DFT results

α-quartz SiO2 (P3221), S on O's site next to interstitial Li, net spin 1 μB at charge 0 and 0 μB at charge -1
functional: DD-r²SCAN
remark: one charge is never the lowest (negative U); such values missed their lab check
emission width at 0 K (electron capture at charge 0): 0.62 eV
emission width at 0 K (hole capture at charge -1): 0.71 eV

diamond cubic Si, S–Te defect pair (S_Si–Te_Si), N↑ − N↓ equivalent to 1 μB at q = +1 and 0 μB at q = 0
functional: DD-r²SCAN
remark: depends on the cell's size; such values missed their lab check
emission width at 0 K (electron capture at charge +1): 0.03 eV
emission width at 0 K (hole capture at charge 0): 0.04 eV

monoclinic ZrO₂, C incorporated on the O sublattice (C_O), 3-coordinate O site, mean O–Zr bond length 2.09 Å, spin-only moments 1 μB (charge +1) and 0 μB (charge 0), charge 0 in a higher-lying local minimum
functional: DFT-r2SCAN
remark: one charge is never the lowest (negative U); the host also self-traps holes; such values missed their lab check
emission width at 0 K (hole capture at charge 0): 0.55 eV

monoclinic Ga₂O₃, Mg–vacancy defect pair (Mg_Ga–V_Ga), on a 4-coordinated Ga (⟨Ga–O⟩ = 1.84 Å) and a 6-coordinated Ga (⟨Ga–O⟩ = 2.00 Å), M = 1 μB (q = +1) and 2 μB (q = 0), metastable structure at q = +1, 0
functional: HISS
remark: the same atoms are lower as another defect; may be a broken-symmetry spin state; one charge is never the lowest (negative U); the pair isn't bound at some charges; such values missed their lab check
emission width at 0 K (electron capture at charge +1): 0.58 eV